Calculated properties

With optB88-vdW, we obtain for zinc-blende GaN a lattice constant a of 4.543 Å. In the lab, it shows a = 4.52 Å (3C, 298 K). Calculations on Cs2SO4 (space group Pnma) with B3LYP yield a lattice constant a of 8.456 Å, a lattice constant b of 6.389 Å and a lattice constant c of 11.251 Å. Experimentally, it has a = 6.26 Å (oP28, on the paper's own axes). Calculations on tetragonal BaO2 with r2SCAN+D4 yield a lattice constant a of 3.801 Å and a lattice constant c of 6.835 Å. In the lab, it shows a = 3.79 Å (C11). Calculations on C15 Co2Hf with rVV10 yield a lattice constant a of 6.893 Å. Measurements on Co2Hf (Fd-3m) find a = 6.918 Å (C15 Cu2Mg type).